{"formula": "CPdV2", "sg": "R3m", "xc": "MS2", "DOS near E_F (about ±0.2 eV) [states/eV per atom]": 0.789, "Fermi-surface average of v_F [10⁵ m/s]": 2.513}
{"formula": "RhSi2V2", "sg": "P4/mbm", "xc": "HSE", "DOS near E_F (about ±0.2 eV) [states/eV per atom]": 0.502}
{"formula": "Cu2GeTe3", "sg": "Imm2", "xc": "r²SCAN+SOC", "DOS near E_F (about ±0.2 eV) [states/eV per atom]": 0.142}
{"formula": "TaV3Sn4", "sg": "Amm2", "xc": "r²SCAN+SOC", "remark": "doubtful: it includes the strain energy of another functional's geometry", "ΔH_f [eV atom⁻¹]": 0.02}
{"formula": "ScRuGa", "sg": "Cmcm", "xc": "HSE", "DOS near E_F (about ±0.2 eV) [states/eV per atom]": 0.164, "G_VRH [GPa]": 64.56, "VRH-averaged elastic modulus E [GPa]": 158.3, "Poisson's ratio (Hill)": 0.226, "polycrystalline longitudinal elastic wave velocity v_l [km s⁻¹]": 5.050, "transverse elastic wave velocity in the polycrystal [km s⁻¹]": 3.003}
{"formula": "AlPt2Sc3", "sg": "Immm", "case": "(001) in-plane biaxial strain of -3%", "xc": "r²SCAN", "a-axis length [angstrom]": 3.493, "b-axis length [angstrom]": 4.224, "lattice parameter c [angstrom]": 14.89, "crystallographic density D_x [g/cm^3]": 8.344, "average nearest-neighbor distance ⟨d_NN⟩ [angstrom]": 2.722, "minimum distance from Al to its nearest neighbors [angstrom]": 2.741}
{"formula": "CoMoTiV", "sg": "Imm2", "xc": "r²SCAN", "DOS near E_F (about ±0.4 eV) [states/eV per atom]": 0.729}
{"formula": "NPt6Zn2", "sg": "Fm-3m", "xc": "r²SCAN-L", "ΔH_f [eV atom⁻¹]": 0.02}
{"formula": "CoCrTa2", "sg": "Fm-3m", "xc": "HSE", "bulk modulus B_0 [GPa]": 219}
{"formula": "AlIn2P2Sb", "sg": "Cm", "xc": "PET-OMat-S (machine-learned potential)", "remark": "without LO-TO splitting", "highest-frequency Γ mode without LO–TO splitting [cm-1]": 400}
{"formula": "AgS2Tl", "sg": "P-4m2", "xc": "HSE", "ΔH_f [eV atom⁻¹]": -0.20}
{"formula": "ordered Mg0.2Cd0.8Se0.2Te0.8", "sg": "Imm2", "xc": "HSE", "ΔH_f [eV atom⁻¹]": -0.73}
{"formula": "BTe", "sg": "R-3m", "xc": "r²SCAN+D3(BJ)", "lowest q = 0 optical phonon frequency ν_opt (minus sign if imaginary) [cm-1]": 96.23, "mean κ_lat (T = 300 K) [W m-1 K-1]": 49.42, "basal-plane (⊥ c) lattice thermal conductivity at T = 300 K [W m-1 K-1]": 72.51, "c-axis κ_lat at 300 K [W m-1 K-1]": 3.239, "Tr(κ_L)/3 at 300 K with zero isotopic mass variance [W m-1 K-1]": 79.48}
{"formula": "GeLiPdY", "sg": "F-43m", "xc": "SevenNet-0 (machine-learned potential)", "average volume per atom [Å^3/atom]": 17.5}
{"formula": "B3P2Sb", "sg": "P3m1", "xc": "HSEsol", "calculated E_g (direct) [eV]": 1.879}
{"formula": "2H-AlP", "xc": "HSE06+BSE", "BSE refractive index at 589 nm": 3.117, "measured": "AlP (zincblende, F-43m): refractive index = 3 (at 500 nm)"}